1. TaI₂Cl₂ in Immm: r2SCAN+rVV10 magnetic moment per atom 0.0 μB/atom
2. LaAuO in Pnma: r2SCAN+rVV10 magnetic moment per atom 0.0 μB/atom
3. SrFe₂O₄ in P3̄1m: r2SCAN magnetic moment per atom 0.0 μB/atom
4. Li₂Ga in Cmcm: PBE magnetic moment per atom 0.0 μB/atom
5. manganese(II) hexacyanoruthenate(II) (Mn₂Ru(CN)₆) in P3̄1m: r2SCAN magnetic moment per atom 0.0 μB/atom
6. BiZnO2Br in P4mm: optB86b-vdW magnetic moment per atom 0.0 μB/atom
7. TiSnF₈ in C2: r2SCAN+rVV10 magnetic moment per atom 0.0 μB/atom
8. LuRhSn in Pnma: r2SCAN magnetic moment per atom 0.0 μB/atom
9. Ruddlesden–Popper Ag₂La₂Ti₃O₁₀: PBE magnetic moment per atom 0.0 μB/atom
10. Na4SiO4 in P-421c: r2SCAN magnetic moment per atom 0.0 μB/atom
11. PdPtI₄ in R32: HSE06+D3 magnetic moment per atom 0.0 μB/atom
12. Bi2S3 in Pnma: HSE06+D3 magnetic moment per atom 0.0 μB/atom
13. Ca₆Pt₃Sn in P6₃mc: PBE magnetic moment per atom 0.0 μB/atom
14. TaRhPt in Ama2: r2SCAN magnetic moment per atom 0.0 μB/atom
15. Ca₂Ag₃Al₁₄ in R3m: r2SCAN magnetic moment per atom 0.0 μB/atom
16. BaS2 in C2/c: r2SCAN magnetic moment per atom 0.0 μB/atom
17. YbBiO₄ in I4₁/a: HSE06 magnetic moment per atom 0.0 μB/atom
18. Y₂PdSi₃ in P6/mmm: r2SCAN magnetic moment per atom 0.0 μB/atom
19. manganese(III) fluoride (MnF₃) in P6/mmm: r2SCAN+U magnetic moment per atom 1.0 μB/atom
20. SrLuInBr₆ in P3̄1c: PBE magnetic moment per atom 0.0 μB/atom
21. BiHgS2Cl in C2/m: LDA magnetic moment per atom 0.0 μB/atom
22. CeRhAs in P6₃mc: r2SCAN magnetic moment per atom 0.0 μB/atom
23. Sr₂ZrNbO₆ in P2₁/c: r2SCAN magnetic moment per atom 0.0 μB/atom
24. RuSb₂Te in P1̄: r2SCAN magnetic moment per atom 0.0 μB/atom
25. Ga₃Al in Pmn2₁: r2SCAN magnetic moment per atom 0.0 μB/atom
26. Gd₂LuCoS₆ in P2₁/c: r2SCAN (remark: the magnetic order is undecided) magnetic moment per atom 1.4 μB/atom
27. Ca6Ni7 in R-3m: r2SCAN (remark: the magnetic order is undecided) magnetic moment per atom 0.0 μB/atom